Computed values

Zn4SSe2Te in Ama2 by PET-OMat-S (machine-learned potential) -> Hill shear modulus 26.53 GPa, VRH-averaged elastic modulus E 68.33 GPa, maximum phonon frequency at Γ (simulation cell) 265.9 cm^-1, configurational energy (I-4 ordering taken as zero) 3.477 meV atom⁻¹